Simulation summary

compound & symmetry & functional & cell volume per atom [Å³ per atom] \\
\hline
N3 Sc2 Y1 & P2_1/m & GGA-PBEsol & 12.2 \\